DFT results

With DFT (r2SCAN), we obtain for Hf on Sn's site in Zn2SnO4 [P4122] (remark: this charge state isn't settled) a shortest Hf–O separation, defect charge +1 of 1.98 angstrom and a hafnium displacement from the lattice site in the +1 charge state of 0.13 angstrom.